First-principles data

- amorphous InGaZnO4 (cooled at 3 K/ps), Zn atom (bonded to 4 O; 3.64 Å from the defect) at an O vacancy (charge 0; the missing O was bonded to 2 Ga and 1 Zn; nearest metals Zn at 1.4 Å, Ga at 1.6 Å, Ga at 2.6 Å, Ga at 3.2 Å and Zn at 3.5 Å): r2SCAN (remark: such values missed their lab check; a learned potential made the glass) ⁶⁷Zn quadrupole coupling C_Q (eQV_zz/h) -18.5 MHz, EFG tensor asymmetry 0.35